DFT results

| Formula | Space group | System | Functional | Remark | E_surf [J/m2] |
|---|---|---|---|---|---|
| Hf-Zn compound Hf5Zn | P4/mmm, #123 | (1 1 0) face, 4.4 Å film | DFT-r2SCAN | - | 1.7 |
| zinc molybdenum nitride (ZnMoN2) | P63/mmc, #194 | (11-20) face, 7.2 Å film | DFT-HSE06 | doubtful: it includes the strain energy of another functional's geometry | 2.7 |
| hafnium nickel silicide (HfNiSi3) | Cmmm, #65 | (1 0 0) face, 7.7 Å film | r²SCAN+rVV10 | - | 1.7 |
| ordered MgS0.5Se0.5 (1 1 0) | I-42d, #122 | 8.2 Å film | PBEsol+D3(BJ) | - | 0.8 |